At the SevenNet-0 (machine-learned potential) level, Cd3S5Se3Zn5 (space group Cm) (uniaxial strain ∥ [010]: +0.8%) shows a V/N of 23.7 Å³/atom.
According to GFN1-xTB (tight binding), CGeSi4 (space group Imm2) (uniaxial strain ∥ [001]: +2%) has a N(E) within ~0.2 eV of EF of 0.045 states/eV per atom, a strain energy per atom of 2.505 meV/atom and a σ (uniaxial, tension positive) of 2.082 GPa.
According to LDA, AlB2-type B2Lu ((0001) plane strained biaxially by -1%) has a N(E) within ~0.2 eV of EF of 0.303 states/eV per atom and an average Fermi velocity of 6.759 10⁵ m/s.
According to GW (G0W0@PBE), ZrGeO4 (space group Cmmm) (at 6 GPa) has a computed band gap of 2.98 eV.
According to revTPSS, WReS2Se2 (space group P-6m2) (remark: doubtful: it includes the strain energy of another functional's geometry) has a ΔHf of -0.46 eV per atom.
At the PBEsol level, the indium gallium aluminum phosphide InGa2AlP4 (space group P-4m2) (uniaxial strain ∥ [001]: +4.5%) (remark: doubtful) shows a one-third of the trace of the high-frequency dielectric tensor of 10.52 and a long-wavelength index of refraction (isotropic average) of 3.243.
According to r²SCAN, Hf3TiAl2C2 (space group P3m1) has a V/N of 15.9 Å³/atom.
According to RPBE, the barium titanium tantalum oxide Ba2TiTaO6 (space group P4/mmm) ((001) plane strained biaxially by +1%) has a N(E) within ~0.2 eV of EF of 0.245 states/eV per atom.
At the PBE+D3(BJ) level, TaW3Se5Te3 (space group Pm) (-1.5% uniaxial strain along [100]) shows a V/N of 21.7 Å³/atom.
According to MACE-MPA-0+D3(BJ) (machine-learned potential), AlGaIn2N6Y2 (space group Pm) has a bulk modulus K of 169 GPa.
At the PBEsol level, CP2Sr2Y2 (space group P-6m2) shows a V/N of 26.2 Å³/atom.
At the PBE level, spinel Ga2MgO4 (ε_biax = +2% in the (001) plane, all other strains zero) shows a computed band gap of 2.77 eV.